A-type La2O3, vacancy–N defect pair (Vac(La)–N(O)), q = +2, 4-fold coordinated O site, host O–La bond lengths 2.37–2.45 Å; r2SCAN meta-GGA; Bader effective charge of an individual O atom at a distance of 1.6 Å from the defect center -0.76 e; Bader effective charge of an individual O atom at a distance of 2.0 Å from the defect center -0.70 e; Bader effective charge of an individual O atom at a distance of 3.0 Å from the defect center -1.40 e; Bader effective charge of an individual O atom at a distance of 3.1 Å from the defect center -1.32 e; Bader effective charge of an individual La atom at a distance of 3.2 Å from the defect center 2.09 e; Bader effective charge of an individual O atom at a distance of 3.3 Å from the defect center -1.41 e
SiO2(101) (α-cristobalite, single SiOH: 4.9 nm⁻²), O atom (in C3H7Cl3MoO; bonded to C and Mo) of the adsorbed product of the step O-MoCl4* + iPrOH → O-MoCl3(OiPr)* + HCl (earlier: MoCl5 binds at O-H and loses Cl as HCl), at a coverage of 0.61/nm²; r2SCAN on r2SCAN+rVV10 geometries (remark: the product may have lower forms); net Bader charge of the oxygen atom in the ground state -0.99 e; Bader charge on core-ionised O, counting the hole's positive charge -0.66 e; screening electrons gained by the adsorbate with the core hole (Bader count, which overstates charge transfer) 0.25
InGaZnO4 (P2/m), Ir on Ga's site, Ga and Zn ordered in rows, charge +2, atom: O with 1 Ir at 1.84 Å, 2 Zn at 2.08 to 2.09 Å and 1 Ga at 2.39 Å, 1.8 Å from the defect; r2SCAN meta-GGA; net Bader charge on O in the ground state -0.97 e; O Bader charge variation ΔQ with respect to the perfect lattice 0.33 e
OH-terminated Si(111) (one OH per surface Si atom), surface O atom (bonded to Si, and to Mo of the adsorbate; 0.1 Å below the adsorbate-free surface's top heavy atom) beside the adsorbed product of the step O-H* + MoO2Cl2 → O-MoO2Cl* + HCl, at a coverage of 0.87/nm²; r2SCAN on r2SCAN+rVV10 geometries (remark: an idealized termination; the product may have lower forms; less sure, as electrons probably drifted into a level that the hole pulls down); Bader charge on core-ionised O, counting the hole's positive charge -0.80 e